First-principles data

According to BEEF-vdW, RePbF6 (R-3, #148) has a magnetization M of 0.4 μB/atom.
According to PET-OMat-S (machine-learned potential), Au2RbCs3HCl (Pm, #6) has a formation energy per atom of -0.7 eV per atom.
According to PBEsol, NaBa2SbO (P4/mmm) has a K0 of 43 GPa.
According to SG4, hexagonal close-packed argon (at 2 GPa) has a calculated E_gap of 9.0 eV. Experimentally, Ar (solid, Fm-3m) at ambient pressure has a band gap of 14.17 eV (Wannier exciton series limit, exciton absorption spectra).